Calculated properties

We ran r2SCAN meta-GGA on In2Al5As6Bi in R3m and found that its calculated density is 4.760 g/cm^3, its mean NN distance is 2.511 angstrom, its cell parameter a is 4.141 angstrom, its unit cell dimension c is 72.08 angstrom and its avg. NN distance at the Bi site (4 neighbors) is 2.769 angstrom.